DFT results

Calculations on amorphous Ge27As22Se27S24 with r2SCAN+rVV10 (remark: a learned potential made the glass) yield a ρ of 3.938 g cm⁻³, a modulus of elasticity of 22.2 GPa, an average coordination number of 2.74, an average bond distance of 2.366 Å and an energy of formation of -0.141 eV atom⁻¹.

With r2SCAN+rVV10, we obtain for amorphous In46Ge22Sn19Zn13 oxide (remark: a learned potential made the glass) a ρ of 6.268 g cm⁻³, a modulus of elasticity of 105 GPa, an average cation CN of 5.38, an average bond distance of 2.060 Å and an energy of formation of -1.76 eV atom⁻¹.

Calculations on amorphous Sn57Zn43 oxide with r2SCAN+rVV10 (remark: a learned potential made the glass) yield a ρ of 6.356 g cm⁻³, a modulus of elasticity of 123 GPa, an average cation CN of 5.27, an average bond distance of 2.042 Å and an energy of formation of -1.70 eV atom⁻¹.

With a learned potential, we obtain for a-Si-Ta-O-N (cation ratio Si:Ta = 69:31, N/(N+O) = 0.14) a ρ of 3.915 g cm⁻³, an atomic number density of 66.34 atoms/nm³ and an average cation coordination of 4.321.

With a learned potential, we obtain for amorphous Si95Al5 oxynitride with 6% N a ρ of 2.301 g cm⁻³, an atomic number density of 69.14 atoms/nm³ and an average cation coordination of 3.995.

With r2SCAN+rVV10, we obtain for amorphous Nb77Ti23 oxide (remark: a learned potential made the glass) a ρ of 4.301 g cm⁻³, a modulus of elasticity of 80.3 GPa, an average cation CN of 5.63, an average bond distance of 1.955 Å and an energy of formation of -2.93 eV atom⁻¹.

Calculations on a-As–Sb–Se–S (33 at.% As, 28 at.% Sb, 23 at.% Se and 16 at.% S) with r2SCAN+rVV10 (remark: a learned potential made the glass) yield a ρ of 4.788 g cm⁻³, a modulus of elasticity of 21.8 GPa, an average coordination number of 2.65, an average bond distance of 2.554 Å and an energy of formation of -0.0518 eV atom⁻¹.

With r2SCAN+rVV10, we obtain for amorphous Ge37As17Se46 (remark: a learned potential made the glass) a ρ of 4.612 g cm⁻³, a modulus of elasticity of 27.3 GPa, an average coordination number of 2.89, an average bond distance of 2.439 Å and an energy of formation of -0.101 eV atom⁻¹.

With r2SCAN+rVV10, we obtain for a-Nb<sub>0.59</sub>Ti<sub>0.41</sub>O<sub>x</sub> (remark: a learned potential made the glass) a ρ of 4.168 g cm⁻³, a modulus of elasticity of 73.4 GPa, an average cation CN of 5.51, an average bond distance of 1.933 Å and an energy of formation of -3.00 eV atom⁻¹.

With r2SCAN+rVV10, we obtain for a-Si<sub>0.47</sub>Zr<sub>0.24</sub>Al<sub>0.23</sub>Ti<sub>0.06</sub>O<sub>x</sub> (remark: a learned potential made the glass) a ρ of 3.267 g cm⁻³, a modulus of elasticity of 88.9 GPa, an average cation CN of 4.67, an average bond distance of 1.837 Å and an energy of formation of -3.17 eV atom⁻¹.

Calculations on a-Zr<sub>0.58</sub>Hf<sub>0.33</sub>Al<sub>0.09</sub>O<sub>x</sub> with r2SCAN+rVV10 (remark: a learned potential made the glass) yield a ρ of 6.652 g cm⁻³, a modulus of elasticity of 138 GPa, an average cation CN of 6.31, an average bond distance of 2.099 Å and an energy of formation of -3.65 eV atom⁻¹.

With r2SCAN, we obtain for a-W–N (73 at.% W and 27 at.% N) (remark: a learned potential made the glass) a ρ of 16.56 g cm⁻³, an average coordination number of 10.3, an average bond distance of 2.703 Å and an energy of formation of 0.139 eV atom⁻¹.